Task: estimate the ωB97M-V//ωB97X-D3(BJ) result for the gas-phase dissociation MoCl4(OMe)⁻ → MoCl4 + OCH3⁻ (remark: not checked against measurements).
Answer: dissociation energy at 0 K 4.46 eV

Q: What does ωB97M-V//ωB97X-D3(BJ) give for RhHCl₂⁺(g) dissociating from its rearranged geometry to RhHCl(g) and Cl⁺(g) (remark: not checked against measurements)?
A: The dissociation energy at 0 K is 7.06 eV.

Q: What does ωB97M-V//ωB97X-D3(BJ) give for the gas-phase dissociation ZnCl(iPr-amd)⁺ → ZnCl + iPr-amd⁺ (rearranged) (iPr-amd: N,N'-diisopropylacetamidinato) (remark: not checked against measurements)?
A: The dissociation energy at 0 K is 1.71 eV.

Task: estimate the ωB97M-V//ωB97X-D3(BJ) result for the gas-phase dissociation IF2⁻ → IF⁻ + F (remark: not checked against measurements).
Answer: dissociation energy at 0 K 3.94 eV

Task: estimate the ωB97M-V//ωB97X-D3(BJ) result for the dissociation of LaFCl₂⁻ into LaCl₂ and F⁻ in the gas phase (remark: not checked against measurements).
Answer: dissociation energy at 0 K 4.64 eV

Task: estimate the ωB97M-V//ωB97X-D3(BJ) result for the gas-phase dissociation InHF⁺ → InH + F⁺ (remark: not checked against measurements).
Answer: dissociation energy at 0 K 13.35 eV

Task: estimate the ωB97M-V//ωB97X-D3(BJ) result for the gas-phase dissociation HfF(NMe2)3⁻ → HfF(NMe2)2⁻ + NMe2 (remark: not checked against measurements; the ion is at best metastable).
Answer: dissociation energy at 0 K 3.16 eV

Task: estimate the ωB97M-V//ωB97X-D3(BJ) result for formation of the Br⁺ fragment ion from gaseous SbBr₂(NH₂)⁺ by neutral loss of SbBr(NH₂) (remark: not checked against measurements).
Answer: dissociation energy at 0 K 5.28 eV

Q: What does ωB97M-V//ωB97X-D3(BJ) give for the gas-phase dissociation Ag(CNMe)⁻ (in loosely held pieces) → Ag + CNMe⁻ (as loosely held pieces) (CNMe: methyl isocyanide) (remark: not checked against measurements)?
A: The dissociation energy at 0 K is 1.76 eV.

Q: What does ωB97M-V//ωB97X-D3(BJ) give for the gas-phase dissociation MgMe(OH)⁺ → MgMe⁺ + OH (remark: not checked against measurements)?
A: The dissociation energy at 0 K is 2.26 eV.

Q: What does ωB97M-V//ωB97X-D3(BJ) give for the gas-phase dissociation InCl2(OSiMe3)⁺ → InCl(OSiMe3) + Cl⁺ (remark: not checked against measurements)?
A: The dissociation energy at 0 K is 7.65 eV.

Task: estimate the ωB97M-V//ωB97X-D3(BJ) result for the gas-phase dissociation As(OEt)3⁺ → As(OEt)2⁺ + OEt (remark: not checked against measurements; a structure keeps a stray imaginary mode).
Answer: dissociation energy at 0 K 1.26 eV